DFT results

With DFT-PBEsol, we obtain for a lone tantalum adatom on monolayer WSe₂ (remark: the same calculation in r2SCAN+rVV10 missed its lab check on metal adatoms; a closer site of lower spin may have been missed; the adatom is metastable, as it's lower once it enters or rearranges the surface) an adsorption energy relative to the free atom (negative = bound) of -2.358 eV.
With r²SCAN on HSE06 geometries, we obtain for Y on La's site next to interstitial H in hexagonal La2O3 [P-3m1] (charge 0, spin 1/2, about Cs symmetry) (remark: this charge is never the stable one) a combined contribution of all hydrogen atoms to the net spin magnetisation of 0.61 electrons, a combined contribution of all lanthanum atoms to the net spin magnetisation of 0.00 electrons, a combined contribution of all oxygen atoms to the net spin magnetisation of 0.38 electrons and a combined contribution of all yttrium atoms to the net spin magnetisation of 0.00 electrons.
Calculations on diffusion of the Ni self-interstitial along the coincidence interface of Si-terminated NiSi2(111) with O-terminated α-quartz SiO2(0001) (commensurate 7:4 interface supercell, rotated 19.1°, SiO₂ strained 2.4%/2.4%) with RPBE (remark: the same calculation in r2SCAN missed its lab check; an idealized interface; a path might leave an antisite behind) yield a migration barrier along the easiest direction, referenced to bulk of 0.32 eV and a migration barrier in the easiest direction minus the bulk's, plus the segregation energy of -1.09 eV.
With r²SCAN+rVV10//rev-vdW-DF2, we obtain for AlCl₃ adsorbed on the mixed aluminum/scandium-terminated (111) face of Al₃Sc already covered with 8.6 chlorine atoms per square nanometer (1.16 nm² surface supercell) (remark: the same calculation in rev-vdW-DF2 missed its lab check on clean surfaces; an adsorbed state may be short-lived; it binds differently on the clean surface) a ΔE_ads relative to the clean surface (positive = weaker adsorption) of 1.47 eV.